Crystal  Symmetry  Functional  Result
Na3Pa2NpN6  C2/m  r2SCAN  formation enthalpy -1.32 eV per atom
Sc3ZnN  Pm-3m  r2SCAN  Sc 3d projected DOS at the Fermi level (states/eV per Sc atom) 0.34; Zn 3d projected DOS at the Fermi level (states/eV per Zn atom) 0.008; N 2p projected DOS at the Fermi level (states/eV per N atom) 0.006
HfRhIrSn  I-4m2  r2SCAN  450 nm reflectance 53 %; 550 nm reflectance 52 %; 633 nm reflectance 53 %; 650 nm reflectance 53 %
MnTeSe$_4$  C2/m  r2SCAN+rVV10  C44 33.2 GPa; C55 20.5 GPa; C66 10.9 GPa; C15 -12.2 GPa; C25 -0.1 GPa; C35 -18.6 GPa